crystal; space group; case; method; remark; result
amorphous SiO2 with 4.1 OH per nm²; -; "band of the Si-Cl stretch of Cl bonded to Si (mixed with the skeletal bend at Si bonded to two C, Cl and O; one mode per cell) at the reacting site after the step O-H* + SiMe3Cl → O-SiMe2Cl* + CH4, 1.5 nm² cell"; r²SCAN+rVV10; "such values missed their lab check in r2SCAN+rVV10; one small patch, and a learned potential made the glass; the product may have lower forms; less sure, as it couples to atoms that were held"; "harmonic vibrational wavenumber ν̃ 466 cm^-1; harmonic band position after H → D exchange 452 cm^-1"
NH2/NH-terminated β-Si3N4(0001) (6.0 NH2 nm⁻², 6.0 NH nm⁻²); -; "band of the rock of NH2 bonded to Si (the lower in wavenumber of 2 such; 2 modes per cell) at the reacting site after the step N-H* + SiMe3(NMe2) → N-SiMe2(NMe2)* + CH4, 1.5 nm² supercell"; r²SCAN+rVV10; "such values missed their lab check in r2SCAN+rVV10; the product may have lower forms; less sure, as it couples to atoms that were held"; "intensity-weighted average harmonic wavenumber 864 cm^-1; harmonic band position after H → D exchange 651 cm^-1"
Si(001)-(2×1) surface terminated with hydrogen except at the reaction site; -; band of the Sb-H stretch of SbH2 bonded to Ge (2 modes per cell) at the reacting site after the step SbH3(g) → SbH2* + H* (at the two atoms of one dimer (bare Ge and bare Ge)), 2.4 nm² supercell; r²SCAN+rVV10; the product may have lower forms; "intensity-weighted average harmonic wavenumber 1930 cm^-1; band position with Morse anharmonic correction 1857 cm^-1; harmonic band position after H → D exchange 1370 cm^-1"
fluorinated α-Al2O3(0001), with 15.3 bridging F per nm²; -; "band of the Al-F stretch of F bonded to two Al (mixed with the skeletal bend at Al bonded to three F and three O; motion of the slab's own bonds; 20 modes per cell), 1.4 nm² supercell"; rev-vdW-DF2; such values missed their lab check in r2SCAN+rVV10; intensity-weighted average harmonic wavenumber 635 cm^-1
4H-SiC; P63mc; Be on Si's site next to interstitial O, 4H polytype, charge -2, Cs symmetry, local vibrational mode: the 2nd highest of 5, mostly of atoms other than the defect's O and Be; r2SCAN; -; "ω_harm 1015 cm^-1; harmonic wavenumber for ¹²C → ¹³C isotopic substitution at a site 1.87 Å from the Be atom of the defect 988 cm^-1"
bare AlN(10-10); -; "band of the antisymmetric Al-N stretch of N bonded to two Al and Mo (mixed with the skeletal bend at Mo bonded to Cl, N and two O; one mode per cell) at the reacting site after the step MoO2Cl2 → MoO2Cl* + Cl*, 0.9 nm² supercell"; r²SCAN+rVV10; the product may have lower forms; harmonic vibrational wavenumber ν̃ 710 cm^-1
Ge(110) with adsorbed H covering the rest of the surface; -; "gain peak (mostly the Ge-H stretch of GeH bonded to three Ge; the lower in wavenumber of 2 such) in the infrared difference spectrum (after less before, reacting groups only, field normal to the surface, 20 cm-1 line width) of the step H2S(g) → SH* + H* (at two bonded surface atoms (bare Ge and bare Ge)), 1.4 nm² supercell"; r²SCAN+rVV10; the product may have lower forms; harmonic vibrational wavenumber ν̃ 2058 cm^-1
monoclinic HfO2; -; Ti–N defect pair (Ti_Hf–N_i), charge +1, C1 symmetry, local vibrational mode: the only one; RPBE at r²SCAN's lattice; its lab check passed, but had no case like this; ω_harm 883 cm^-1
gaseous SbH2I⁻; -; doublet, anion of: dihydridoiodoantimony; ωB97X-D3(BJ); -; "mode 1 harmonic frequency (6 modes sorted low to high) 89 cm^-1; mode 2 harmonic frequency (6 modes sorted low to high) 248 cm^-1; mode 3 harmonic frequency (6 modes sorted low to high) 308 cm^-1; mode 4 harmonic frequency (6 modes sorted low to high) 853 cm^-1; mode 5 harmonic frequency (6 modes sorted low to high) 1971 cm^-1; mode 6 harmonic frequency (6 modes sorted low to high) 1974 cm^-1"